Calculated properties

r²SCAN run on covellite copper(II) sulfide (P63/mmc) finished: interband contribution to ε2 at 0.5 eV = 11, interband contribution to ε2 at 0.75 eV = 3.2, interband contribution to ε2 at 1 eV = 3.7, interband contribution to ε2 at 1.25 eV = 2.9, interband contribution to ε2 at 1.5 eV = 2.8, interband contribution to ε2 at 2 eV = 1.5